Relaxed structures from a DFT study of these cases:
- an N vacancy with added 2 H near the interface of SiO2 on the polar faces of GaN
- an N vacancy near the interface of SiO2 on the polar faces of GaN

They can include metastable forms and reference structures, such as a clean host or a free molecule. Learned potentials proposed many of the starting structures, and made any amorphous part.

A periodic cell (Ga79H8N74O73Si33, charge -2, net moment 1 μB), relaxed in HSE06:
267
Lattice="11.4786 0 0 -0.4415 11.4701 0 0.483 -0.349 25.1699" pbc="T T T"
N 2.304 8.888 0.425
N 8.463 7.249 0.491
N 4.602 11.154 0.589
N 9.384 4.223 0.679
N 6.254 4.92 0.724
N 3.232 5.769 0.697
N 0.122 6.515 0.704
N 5.417 8.053 0.673
N 1.894 0.502 0.844
N 1.019 3.509 0.834
N 10.715 9.608 0.807
N 7.724 10.393 0.819
N 10.317 1.233 0.888
N 7.203 1.966 0.881
N 4.121 2.764 0.952
Ga 10.262 7.779 1.243
Ga 4.081 9.39 1.213
Ga 3.729 0.926 1.345
Ga 8.019 5.474 1.255
Ga 1.888 7.097 1.252
Ga 7.204 8.59 1.317
Ga 1.033 10.131 1.315
Ga 6.766 0.155 1.379
Ga 8.98 2.475 1.431
Ga 2.772 4.035 1.431
Ga 11.126 4.774 1.353
Ga 5.006 6.242 1.362
Ga 0.567 1.748 1.492
Ga 5.89 3.229 1.52
Ga 9.456 10.933 1.477
N 8.069 5.539 3.231
N 1.915 7.087 3.213
N 10.263 7.821 3.214
N 4.106 9.36 3.196
N 6.764 0.166 3.325
N 3.695 0.935 3.31
N 11.152 4.761 3.296
N 5.001 6.297 3.291
N 7.2 8.58 3.253
N 1.038 10.115 3.257
N 0.59 1.724 3.4
N 8.959 2.485 3.371
N 5.885 3.237 3.423
N 2.777 4.021 3.355
N 9.421 10.896 3.387
Ga 1.926 0.426 3.949
Ga 3.231 5.818 3.941
Ga 0.137 6.563 3.875
Ga 8.518 7.305 3.923
Ga 5.43 8.09 3.919
Ga 2.363 8.853 3.913
Ga 10.751 9.594 3.922
Ga 10.294 1.217 4.016
Ga 7.203 1.943 4.014
Ga 4.102 2.724 3.996
Ga 1.007 3.519 3.994
Ga 9.381 4.287 3.964
Ga 6.331 5.043 3.984
Ga 7.644 10.356 3.966
Ga 4.559 11.121 3.953
N 0.157 6.558 5.815
N 10.765 9.626 5.848
N 1.919 0.439 5.883
N 10.295 1.217 5.946
N 7.195 1.955 5.939
N 4.108 2.738 5.93
N 1.009 3.509 5.914
N 9.379 4.295 5.901
N 6.329 5.049 5.919
N 3.249 5.813 5.871
N 8.529 7.323 5.861
N 5.451 8.086 5.871
N 2.374 8.86 5.852
N 7.646 10.36 5.902
N 4.568 11.129 5.897
Ga 3.679 0.933 6.541
Ga 2.777 4.041 6.529
Ga 11.156 4.794 6.521
Ga 1.915 7.078 6.506
Ga 10.311 7.84 6.477
Ga 1.047 10.125 6.527
Ga 9.418 10.871 6.531
Ga 6.775 0.163 6.582
Ga 0.605 1.711 6.555
Ga 8.956 2.505 6.553
Ga 5.887 3.264 6.566
Ga 8.076 5.577 6.616
Ga 5.005 6.316 6.58
Ga 7.216 8.579 6.585
Ga 4.135 9.345 6.562
N 2.755 4.052 8.448
N 11.14 4.782 8.447
N 1.937 7.077 8.423
N 10.363 7.874 8.361
N 6.789 0.167 8.524
N 3.682 0.94 8.473
N 0.613 1.705 8.505
N 8.94 2.508 8.475
N 5.881 3.272 8.504
N 5.008 6.308 8.528
N 7.23 8.574 8.522
N 4.153 9.343 8.497
N 1.078 10.148 8.46
N 9.423 10.876 8.461
N 8.06 5.592 8.561
Ga 10.266 1.213 9.036
Ga 4.076 2.766 9.04
Ga 0.159 6.586 9.042
Ga 0.998 3.536 9.099
Ga 2.372 8.838 9.14
Ga 10.795 9.626 9.097
Ga 4.564 11.132 9.144
Ga 1.948 0.421 9.169
Ga 7.188 1.974 9.152
Ga 9.371 4.295 9.152
Ga 3.229 5.819 9.165
Ga 5.477 8.076 9.232
Ga 7.683 10.335 9.187
Ga 6.303 5.045 9.255
Ga 8.66 7.386 9.316
N 10.249 1.231 10.94
N 3.98 2.783 10.915
N 0.117 6.581 10.929
N 2.342 8.834 11.038
N 10.823 9.65 11.023
N 7.153 1.967 11.101
N 0.922 3.512 11.054
N 9.313 4.275 11.078
N 3.184 5.808 11.077
N 7.715 10.319 11.145
N 4.54 11.174 11.073
N 1.944 0.445 11.237
N 5.423 8.063 11.188
N 6.173 4.946 11.277
Ga 0.524 1.696 11.434
Ga 10.145 7.819 11.411
Ga 11.099 4.864 11.635
Ga 6.771 0.157 11.704
Ga 3.762 1.054 11.683
Ga 8.939 2.455 11.739
Ga 5.702 3.108 11.7
Ga 2.704 4.044 11.736
Ga 9.526 10.897 11.681
Ga 1.822 7.07 11.768
Ga 4.053 9.374 11.842
Ga 1.061 10.044 11.848
Ga 4.862 6.313 11.941
Ga 7.925 5.37 11.957
Ga 7.068 8.646 12.03
H 7.646 7.015 12.167
H 9.689 7.779 12.895
O 4.844 2.073 13.185
O 10.703 -0.041 13.298
H 2.659 3.914 13.26
H 1.712 6.953 13.288
O 11.095 5.137 13.417
O 6.632 -0.006 13.476
O 9.024 1.977 13.486
O 8.412 4.971 13.628
O 1.379 9.706 13.614
O 4.714 6.324 13.79
O 7.236 9.049 13.781
Si 9.763 0.807 14.319
Si 9.818 5.222 14.363
Si 6.931 10.467 14.485
Si 4.903 2.419 14.786
O 6.074 3.552 14.91
Si 2.288 9.446 14.895
O 3.126 8.062 14.99
O 3.364 10.667 14.989
O 8.29 11.213 15.001
Si 3.863 6.632 15.125
O 9.719 6.623 15.228
O 3.451 2.947 15.254
O 2.712 5.478 15.357
O 10.66 1.506 15.488
O 9.951 4.088 15.493
O 5.913 10.267 15.744
O 5.263 1.198 15.768
O 0.935 3.408 15.867
Si 2.437 3.996 15.941
O 7.414 5.696 16.042
Si 4.55 11.088 15.995
Si 10.879 2.97 16.137
Si 6.809 4.182 16.209
O 1.415 9.488 16.254
Si 8.611 6.772 16.38
O 4.758 6.678 16.537
O 8.239 8.35 16.612
O 7.85 3.115 16.83
O 10.43 9.85 16.907
O 5.637 4.352 17.325
O 2.726 4.044 17.513
Si 8.954 9.521 17.482
Si 0.44 9.559 17.494
O 4.055 10.799 17.508
O 10.34 2.934 17.695
O 7.995 10.803 17.741
Si 5.282 5.846 17.844
O 9.156 6.32 17.847
Si 8.773 3.003 18.16
O 0.492 8.16 18.34
O 0.895 10.773 18.497
O 6.628 6.331 18.671
Si 2.763 4.813 18.903
O 4.098 5.737 18.949
Si 4.758 -0.229 19.03
Si 7.9 0.142 19.048
O 8.415 1.662 18.974
Si 8.159 5.855 19.036
O 9.302 9.05 19.004
O 8.375 4.246 19.142
O 1.467 5.761 19.107
O 6.316 0.105 19.185
O 3.946 1.146 19.311
Si 0.975 7.227 19.569
Si 1.118 -0.205 20.028
O 2.802 3.614 19.972
O 3.889 10.014 20.017
O 1.607 1.312 20.327
Si 3.061 2.065 20.308
O 2.247 7.932 20.272
Si 9.384 9.99 20.323
O 8.611 6.533 20.432
O 8.049 10.886 20.381
O 10.594 11.063 20.368
O 11.237 6.995 20.636
Si 2.768 9.304 20.943
O 1.516 10.322 21.033
Si 9.778 7.273 21.268
O 9.551 8.866 21.452
O 3.908 2.192 21.677
O 5.346 0.065 22.331
O 3.205 8.927 22.464
Si 4.819 1.497 22.795
O 9.645 6.727 22.813
O 5.732 8.988 23.394
O 6.029 2.275 23.546
O 4.933 4.518 23.477
O 11.071 4.613 23.527
O 2.342 5.089 23.541
O 1.101 7.681 23.529
O 9.802 2.26 23.591
O 8.364 4.416 23.612
O 6.983 6.6 23.645
O 1.133 1.214 23.727
O 7.794 -0.221 23.785
O 4.288 6.944 23.794
Si 2.275 8.726 23.794
O 8.341 8.67 23.793
Ga 5.608 10.728 23.772
O 9.914 10.689 23.808
Ga 0.769 5.92 23.922
Si 8.534 7.087 23.927
O 1.651 10.234 23.87
O 3.707 1.053 23.954
Si 9.797 3.795 24.03
Ga 6.605 4.031 23.953
Ga 10.865 0.925 24.093
Si 3.79 5.419 24.076
Si 5.745 7.592 24.079
Si 8.452 10.2 24.226
Si 2.319 0.307 24.264
H 7.659 1.583 25.028
H 1.513 3.103 24.983
H 11.146 9.38 24.963
H 4.685 2.435 25.109

A periodic cell (Ga79H8N74O73Si33, charge +5), relaxed in r2SCAN:
267
Lattice="11.4786 0 0 -0.4415 11.4701 0 0.483 -0.349 25.1699" pbc="T T T"
N 8.449 7.223 0.489
N 2.353 8.782 0.56
N 4.591 11.127 0.638
N 9.401 4.193 0.697
N 3.228 5.731 0.738
N 5.401 8.023 0.693
N 1.917 0.407 0.783
N 1.029 3.453 0.831
N 6.26 4.903 0.76
N 0.131 6.475 0.754
N 10.736 9.557 0.797
N 7.72 10.356 0.848
N 10.34 1.179 0.859
N 7.215 1.938 0.889
N 4.124 2.717 0.998
Ga 8.032 5.443 1.248
Ga 10.261 7.736 1.233
Ga 1.889 7.059 1.322
Ga 7.195 8.553 1.316
Ga 4.067 9.357 1.262
Ga 1.075 10.036 1.287
Ga 6.761 0.13 1.371
Ga 3.718 0.877 1.365
Ga 0.603 1.664 1.43
Ga 9.005 2.429 1.391
Ga 2.774 3.988 1.44
Ga 11.141 4.726 1.356
Ga 5.002 6.211 1.378
Ga 9.476 10.882 1.447
Ga 5.897 3.194 1.51
N 6.757 0.133 3.349
N 3.681 0.892 3.349
N 11.158 4.719 3.334
N 8.071 5.502 3.271
N 4.986 6.262 3.332
N 1.898 7.032 3.309
N 10.257 7.776 3.258
N 7.193 8.536 3.291
N 4.105 9.323 3.27
N 1.028 10.065 3.284
N 0.6 1.675 3.383
N 8.965 2.44 3.37
N 5.88 3.198 3.442
N 2.773 3.981 3.388
N 9.43 10.846 3.397
Ga 1.915 0.373 3.933
Ga 9.386 4.235 3.933
Ga 0.122 6.516 3.896
Ga 8.515 7.267 3.917
Ga 5.415 8.052 3.917
Ga 2.352 8.812 3.924
Ga 10.752 9.545 3.916
Ga 7.644 10.328 3.925
Ga 10.304 1.175 3.969
Ga 7.205 1.909 3.981
Ga 4.095 2.682 3.98
Ga 1.007 3.465 3.977
Ga 6.32 5.001 3.954
Ga 3.219 5.769 3.956
Ga 4.553 11.087 3.951
N 1.902 0.385 5.91
N 7.182 1.924 5.948
N 0.999 3.465 5.946
N 9.382 4.244 5.929
N 6.304 5.007 5.937
N 3.227 5.771 5.928
N 0.126 6.516 5.924
N 5.42 8.049 5.921
N 2.347 8.814 5.918
N 10.749 9.561 5.919
N 7.637 10.337 5.913
N 4.547 11.093 5.941
N 10.291 1.174 5.952
N 4.088 2.7 5.957
N 8.514 7.284 5.951
Ga 6.755 0.14 6.53
Ga 3.655 0.902 6.522
Ga 0.599 1.664 6.519
Ga 8.945 2.449 6.505
Ga 5.864 3.218 6.526
Ga 2.764 3.995 6.527
Ga 11.151 4.728 6.521
Ga 8.053 5.491 6.53
Ga 1.903 7.034 6.519
Ga 10.295 7.796 6.499
Ga 7.173 8.575 6.502
Ga 4.1 9.317 6.548
Ga 1.034 10.088 6.528
Ga 9.411 10.841 6.485
Ga 4.981 6.269 6.553
N 6.763 0.145 8.525
N 3.653 0.916 8.502
N 0.612 1.652 8.509
N 8.918 2.465 8.477
N 5.861 3.242 8.515
N 2.74 4.021 8.495
N 1.897 7.031 8.507
N 7.175 8.587 8.536
N 1.041 10.101 8.534
N 9.418 10.848 8.474
N 11.136 4.709 8.551
N 8.033 5.502 8.592
N 4.983 6.267 8.565
N 10.282 7.81 8.604
N 4.099 9.315 8.567
Ga 8.48 7.299 8.932
Ga 10.276 1.2 8.984
Ga 4.066 2.733 9.036
Ga 7.161 1.947 9.105
Ga 1.024 3.427 9.101
Ga 9.356 4.205 9.105
Ga 0.161 6.491 9.052
Ga 5.426 8.036 9.14
Ga 10.765 9.643 9.095
Ga 7.671 10.373 9.112
Ga 4.541 11.137 9.085
Ga 1.931 0.396 9.181
Ga 6.258 4.987 9.212
Ga 3.21 5.767 9.192
Ga 2.314 8.794 9.152
N 10.245 1.237 10.888
N 4.017 2.782 10.934
N 7.129 1.956 11.086
N 0.093 6.477 11.078
N 2.325 8.772 11.145
N 7.754 10.382 11.124
N 4.53 11.15 11.085
N 0.962 3.393 11.156
N 9.334 4.217 11.19
N 3.201 5.781 11.151
O 8.467 7.337 11.184
N 5.456 8.061 11.193
N 10.804 9.602 11.166
N 1.95 0.397 11.291
Ga 10.333 7.824 11.306
Ga 11.136 4.685 11.432
N 6.264 4.997 11.362
Ga 4.08 9.361 11.441
Ga 0.482 1.568 11.634
Ga 9.538 10.968 11.642
Ga 6.757 0.178 11.686
Ga 3.752 1.055 11.713
Ga 8.903 2.366 11.698
Ga 5.728 3.108 11.722
Ga 7.134 8.721 11.741
Ga 2.751 3.983 11.793
Ga 8.051 5.465 11.768
Ga 4.892 6.298 11.949
Ga 1.882 6.998 11.9
Ga 1.109 10.065 11.972
O 10.926 0.23 13.172
O 4.886 1.918 13.155
H 2.731 3.852 13.31
O 8.844 1.842 13.442
H 1.583 6.848 13.393
O 6.197 11.072 13.384
O 8.857 6.163 13.521
H 8.486 7.052 13.691
O 1.403 9.742 13.734
O 4.949 6.656 13.762
O 7.274 8.714 13.771
H 6.561 8.121 14.107
Si 9.827 0.842 14.238
Si 7.049 10.349 14.494
O 8.515 10.985 14.742
Si 4.957 2.296 14.753
O 6.11 3.469 14.778
O 10.129 4.19 14.78
O 3.599 10.541 14.944
O 3.036 8.002 14.989
Si 2.37 9.474 14.984
Si 9.298 5.521 15.06
Si 3.987 6.698 15.092
O 3.017 5.391 15.18
O 3.524 2.797 15.3
O 10.604 1.645 15.399
O 0.991 3.538 15.561
O 5.502 1.093 15.663
O 7.858 5.283 15.725
O 10.228 6.676 15.714
Si 10.922 3.171 15.841
Si 2.544 3.978 15.839
O 6.106 10.122 15.766
Si 4.733 11.016 16.009
Si 6.873 4.01 16.109
O 4.945 6.838 16.411
O 1.603 9.666 16.401
O 8.998 8.695 16.745
O 7.827 2.895 16.764
O 10.654 10.571 16.858
O 5.747 4.487 17.146
Si 10.036 7.508 17.11
O 10.304 3.397 17.334
O 2.625 4.132 17.414
Si 0.505 9.911 17.511
Si 9.245 10.103 17.543
O 4.231 10.85 17.506
Si 5.376 5.966 17.729
O 8.021 11.108 17.704
O 0.032 8.114 17.857
Si 8.828 3.127 18.044
O 9.437 6.492 18.145
O 6.729 6.498 18.469
O 4.119 5.846 18.736
Si 2.77 4.93 18.798
O 0.929 10.784 18.769
O 8.316 4.388 18.919
Si 4.843 -0.082 19.039
O 8.709 1.842 18.991
O 1.455 5.914 18.96
Si 8.169 5.992 19.041
O 9.705 9.622 19.016
Si 7.977 0.4 19.106
O 6.389 0.388 19.186
O 3.957 1.262 19.226
Si 0.806 7.319 19.385
O 1.942 8.381 19.707
O 2.873 3.768 19.886
O 3.958 10.114 19.942
Si 1.213 -0.035 20.3
Si 3.158 2.222 20.286
O 1.694 1.496 20.387
O 8.117 11.105 20.406
O 8.472 6.621 20.488
O 11.095 7.157 20.455
Si 9.493 10.277 20.5
O 11.154 -0.176 20.767
Si 2.774 9.368 20.772
O 1.708 10.506 21.209
Si 9.679 7.382 21.274
O 9.442 8.972 21.419
O 4.066 2.354 21.602
O 3.178 8.499 22.045
O 5.308 0.132 22.354
Si 4.837 1.598 22.799
O 9.624 6.808 22.795
O 5.503 9 23.427
O 4.985 4.704 23.484
O 11.062 4.676 23.526
O 1.151 0.725 23.557
O 9.902 2.256 23.597
O 6.045 2.359 23.571
O 8.399 4.467 23.65
O 2.321 4.997 23.582
O 6.895 6.588 23.634
O 1.255 7.664 23.573
Si 2.658 8.464 23.65
O 7.716 -0.247 23.828
O 8.181 8.637 23.806
O 2.503 10.11 23.799
O 9.835 10.621 23.775
Ga 5.514 10.755 23.803
O 3.657 1.249 23.921
O 4.085 7.052 23.862
Si 8.473 7.054 23.923
Ga 10.899 0.832 24.044
Si 9.834 3.794 24.033
Ga 6.622 4.092 23.965
Ga 0.793 5.931 23.96
Si 3.741 5.411 24.122
Si 5.679 7.604 24.102
Si 2.492 0.147 24.175
Si 8.38 10.166 24.239
H 11.167 9.293 24.945
H 7.65 1.559 25.032
H 1.555 3.114 24.975
H 4.66 2.377 25.15

A periodic cell (Ga79H8N74O73Si33, charge +5), relaxed in r2SCAN:
267
Lattice="11.4786 0 0 -0.4415 11.4701 0 0.483 -0.349 25.1699" pbc="T T T"
N 8.468 7.232 0.491
N 2.376 8.794 0.559
N 4.614 11.14 0.622
N 9.422 4.203 0.689
N 6.28 4.915 0.747
N 3.25 5.744 0.726
N 5.422 8.039 0.681
N 1.941 0.413 0.765
N 10.365 1.19 0.842
N 1.055 3.464 0.814
N 0.151 6.487 0.751
N 10.757 9.566 0.793
N 7.741 10.37 0.846
N 7.237 1.952 0.871
N 4.148 2.729 0.979
Ga 8.052 5.45 1.234
Ga 10.281 7.746 1.222
Ga 4.088 9.373 1.249
Ga 3.741 0.89 1.346
Ga 11.165 4.734 1.339
Ga 1.914 7.074 1.308
Ga 7.213 8.568 1.306
Ga 1.101 10.047 1.274
Ga 6.78 0.147 1.355
Ga 0.629 1.675 1.409
Ga 9.029 2.436 1.374
Ga 2.8 4 1.425
Ga 5.025 6.225 1.361
Ga 9.498 10.898 1.432
Ga 5.921 3.207 1.494
N 6.782 0.156 3.334
N 3.709 0.911 3.332
N 11.186 4.731 3.321
N 8.097 5.519 3.268
N 5.015 6.281 3.314
N 1.929 7.05 3.298
N 10.283 7.795 3.267
N 7.219 8.556 3.289
N 4.133 9.345 3.255
N 1.056 10.087 3.275
N 0.627 1.693 3.364
N 8.991 2.455 3.353
N 5.909 3.216 3.427
N 2.803 3.998 3.373
N 9.457 10.869 3.385
Ga 1.944 0.398 3.919
Ga 9.414 4.245 3.917
Ga 6.34 5.018 3.942
Ga 3.253 5.786 3.942
Ga 0.159 6.524 3.865
Ga 8.533 7.283 3.895
Ga 5.435 8.072 3.903
Ga 2.383 8.833 3.907
Ga 10.781 9.579 3.892
Ga 7.669 10.357 3.909
Ga 4.581 11.108 3.941
Ga 10.333 1.199 3.958
Ga 7.233 1.929 3.974
Ga 4.126 2.699 3.966
Ga 1.039 3.478 3.963
N 1.934 0.416 5.896
N 10.323 1.202 5.94
N 7.217 1.954 5.942
N 4.125 2.723 5.941
N 1.034 3.485 5.933
N 9.413 4.256 5.911
N 6.329 5.031 5.924
N 3.269 5.795 5.911
N 0.167 6.529 5.912
N 5.441 8.074 5.9
N 2.382 8.841 5.897
N 10.779 9.599 5.913
N 7.664 10.374 5.892
N 4.578 11.117 5.929
N 8.539 7.307 6.002
Ga 10.346 7.823 6.368
Ga 6.781 0.173 6.53
Ga 3.691 0.93 6.512
Ga 0.629 1.686 6.518
Ga 8.977 2.467 6.516
Ga 5.895 3.242 6.528
Ga 2.803 4.02 6.509
Ga 11.178 4.738 6.506
Ga 8.077 5.477 6.514
Ga 1.952 7.062 6.498
Ga 7.171 8.631 6.483
Ga 1.079 10.119 6.51
Ga 9.429 10.879 6.485
Ga 5.019 6.3 6.559
Ga 4.131 9.345 6.551
N 6.796 0.179 8.512
N 3.695 0.952 8.489
N 0.643 1.678 8.518
N 8.953 2.496 8.495
N 5.901 3.28 8.514
N 2.785 4.056 8.468
N 11.159 4.725 8.517
N 1.949 7.064 8.469
N 7.195 8.632 8.507
N 1.089 10.136 8.496
N 9.433 10.897 8.457
N 8.073 5.521 8.584
N 5.037 6.313 8.565
N 4.139 9.346 8.564
Ga 8.513 7.335 8.682
N 10.318 7.842 8.814
Ga 10.301 1.229 9.018
Ga 4.106 2.769 9.031
Ga 0.244 6.475 9.028
Ga 7.188 1.973 9.116
Ga 1.069 3.47 9.069
Ga 9.39 4.236 9.136
Ga 2.348 8.824 9.141
Ga 10.81 9.748 9.086
Ga 7.694 10.401 9.143
Ga 4.582 11.17 9.09
Ga 1.982 0.42 9.161
Ga 6.297 5.026 9.235
Ga 3.261 5.803 9.175
Ga 5.472 8.079 9.192
N 10.301 1.248 10.943
N 4.047 2.817 10.927
N 0.19 6.477 11.035
Ga 10.438 7.866 10.997
N 7.156 2.004 11.097
N 1.016 3.461 11.102
N 3.246 5.818 11.112
N 2.319 8.808 11.121
N 10.847 9.672 11.097
N 7.751 10.445 11.092
N 4.557 11.197 11.084
N 9.375 4.231 11.241
N 5.45 8.125 11.233
N 1.989 0.423 11.291
Ga 11.178 4.73 11.446
N 6.296 5.034 11.352
Ga 4.053 9.414 11.448
Ga 0.57 1.65 11.494
O 8.652 7.329 11.534
Ga 6.779 0.246 11.741
Ga 3.782 1.093 11.709
Ga 8.943 2.364 11.741
Ga 5.75 3.153 11.718
Ga 9.53 10.945 11.681
Ga 2.796 4.041 11.777
Ga 8.063 5.42 11.896
Ga 1.922 7.021 11.886
Ga 4.913 6.34 11.958
Ga 1.087 10.085 11.975
Ga 6.879 9.052 12.073
H 8.663 7.681 12.454
O 4.94 1.911 13.144
O 6.194 10.606 13.243
O 10.728 -0.024 13.294
H 2.759 3.889 13.291
O 8.715 1.701 13.423
H 1.651 6.838 13.376
O 8.487 6.032 13.724
O 1.393 9.668 13.71
O 4.816 6.489 13.762
O 7.592 8.63 13.764
H 7.97 6.862 13.951
Si 9.683 0.724 14.294
Si 7.078 10.038 14.532
Si 4.948 2.242 14.766
O 10.036 4.145 14.814
O 6.086 3.418 14.876
O 3.546 10.481 14.94
O 8.303 11.013 14.939
Si 2.328 9.405 14.988
Si 3.919 6.601 15.111
O 2.996 7.935 15.051
O 2.905 5.32 15.23
Si 9.171 5.442 15.175
O 3.492 2.723 15.286
O 10.505 1.595 15.376
O 5.514 0.978 15.576
O 0.926 3.439 15.56
O 6.021 9.939 15.736
Si 10.846 3.1 15.844
O 10.126 6.616 15.752
Si 2.48 3.883 15.852
O 7.824 5.163 15.994
Si 4.72 10.915 15.978
Si 6.807 3.893 16.256
O 4.896 6.689 16.423
O 1.526 9.635 16.384
O 8.922 8.676 16.755
O 7.743 2.748 16.883
O 10.579 10.554 16.865
Si 9.947 7.481 17.126
O 5.66 4.351 17.276
O 10.247 3.316 17.35
O 2.567 4.004 17.434
Si 0.433 9.881 17.497
Si 9.167 10.086 17.549
O 4.233 10.834 17.489
Si 5.3 5.865 17.775
O 7.936 11.075 17.755
O 11.44 8.082 17.85
Si 8.795 3.046 18.108
O 9.355 6.491 18.19
O 6.646 6.404 18.533
Si 2.678 4.859 18.791
O 4.019 5.785 18.758
O 0.872 10.736 18.765
O 1.365 5.854 18.907
Si 4.796 -0.093 19.021
O 8.303 4.332 18.96
O 9.645 9.594 19.017
O 8.705 1.782 19.089
Si 8.108 5.934 19.077
O 6.33 0.387 19.239
Si 7.919 0.361 19.163
O 3.896 1.247 19.192
Si 0.751 7.272 19.347
O 1.912 8.307 19.68
O 2.761 3.724 19.912
O 3.882 10.107 19.918
Si 1.156 -0.096 20.301
Si 3.107 2.183 20.28
O 1.666 1.422 20.42
O 11.06 7.115 20.443
O 8.428 6.558 20.529
Si 9.439 10.235 20.505
O 8.046 11.035 20.453
Si 2.722 9.317 20.736
O 11.094 -0.207 20.766
O 1.62 10.408 21.204
Si 9.652 7.339 21.267
O 9.413 8.926 21.42
O 4.055 2.332 21.571
O 3.176 8.473 22.014
O 5.327 0.136 22.335
Si 4.846 1.601 22.77
O 9.636 6.795 22.805
O 5.519 9.009 23.408
O 1.173 0.712 23.54
O 6.053 2.372 23.538
O 5.002 4.719 23.472
O 11.086 4.676 23.524
O 9.923 2.258 23.591
O 8.416 4.464 23.645
O 2.336 5.012 23.576
O 6.911 6.591 23.632
O 1.267 7.679 23.581
Si 2.679 8.466 23.618
O 7.735 -0.239 23.825
O 8.19 8.641 23.815
O 2.549 10.113 23.778
O 9.855 10.618 23.773
Ga 5.532 10.764 23.782
O 3.678 1.254 23.906
Ga 6.636 4.098 23.944
Ga 0.807 5.944 23.948
O 4.1 7.068 23.854
Si 8.487 7.059 23.923
Ga 10.922 0.832 24.022
Si 9.854 3.797 24.023
Si 3.757 5.425 24.11
Si 5.698 7.617 24.09
Si 2.52 0.145 24.156
Si 8.398 10.172 24.234
H 11.189 9.299 24.941
H 7.675 1.572 25.014
H 1.582 3.129 24.959
H 4.685 2.389 25.13
